Calculated properties

compound  space group  system  functional  work function [eV]
hexagonal InZn (10-11)  P63/mmc, #194  -  r2SCAN+rVV10  4.12
hexagonal Be2Sc (10-11)  P6/mmm, #191  -  DFT-r2SCAN  3.39
cubic Nb3Zr (110)  Fm-3m, #225  -  DFT-r2SCAN  4.31
rhombohedral Ta5C4S2 (0001)  R-3m, #166  -  r2SCAN+D4  5.97
PrRe2SiC  Cmcm  (001) surface  DFT-r2SCAN  2.90
orthorhombic Ga4Ag4Ba3 (112)  Immm, #71  -  DFT-r2SCAN  3.03
Na4Pd2O  I4/mmm  (112) surface  DFT-r2SCAN  2.61
Sc2PS  P4/mmm  (110) surface  DFT-r2SCAN  3.29